| Formula | Symmetry | Functional | Mean atomic volume [A^3/atom] |
|---|---|---|---|
| tetragonal rubidium potassium technetium oxide Rb$_2$KTcO$_4$ | I$\bar{4}$, #82 | optB88-vdW | 20 |
| orthorhombic intermetallic Sr$_2$CdBi$_2$ | Cmc2$_1$, #36 | r2SCAN+D3(BJ)-ATM+SOC | 35 |